Computed values

Within r²SCAN, BaNi4O8 in #166 is found to have a V/N of 13.6 Å³/atom.

B4N3P in Amm2 was studied in r²SCAN, where its ρ_calc equals 3.283 g/cm^3, its ⟨dNN⟩ equals 1.634 Å, its a-axis lattice constant equals 2.730 Å, its b lattice parameter equals 5.525 Å, its c equals 7.796 Å and its P-site bond length averaged over the 4 nearest neighbours equals 1.810 Å.

Hf5Ir in C2/m (on the lattice of Ta5Ir) was studied in GGA-PBEsol, where its B0 equals 223 GPa.

Ca2Si3O8 in #12 ((001)-plane biaxial strain: +1%, cell clamped out of plane) was studied in HSE, where its energy at which optical absorption first reaches 10 per micrometre equals 7.923 eV, its spectral reflectance at 589 nm equals 6.665 %, its real part of the complex refractive index at 589 nm equals 1.696, its extinction coefficient k at 589 nm equals 0.000, its real part of the complex refractive index at 193 nm equals 1.882 and its extinction coefficient k at 193 nm equals 0.003.

NaRuFeP2 in #5 was studied in r²SCAN, where its V/N equals 14.5 Å³/atom.

hexagonal CdS (+0.5% uniaxial strain parallel to [1-100]) was studied in HSE, where its electron effective mass m* equals 0.17 m₀. Measurements on unstrained CdS (P63mc) find an electron mass of 0.21 m_e (average weighted mass).

θ-Al2O3 in #12 (sheared by +2.25% between the [100] and [010] axes) was studied in GGA-PBEsol, where its calculated electronic band gap equals 4.53 eV. When unstrained Al2O3 (θ, C2/m) is measured, the band gap is 7.4 eV.

Within r2SCAN+rVV10, Mn2CoS2O4 in #8 (+0.8% uniaxial strain parallel to [010]) is found to have an a-axis lattice constant of 15.33 Å, a b lattice parameter of 2.910 Å, a c of 5.229 Å, a ρ_calc of 4.228 g/cm^3, a ⟨dNN⟩ of 1.975 Å and a d_min(Co–first shell) of 1.888 Å.